We ran DFT-r2SCAN on Ca$_{2}$ScPuO$_{6}$ [P2$_{1}$/c, monoclinic] and found that its average volume per atom is 13.2 Å3/atom.
When Ba$_{4}$Y$_{2}$Cu$_{5}$PdO$_{14}$ [Fmmm, orthorhombic] is calculated with DFT-r2SCAN, the average volume per atom is 13.4 Å3/atom.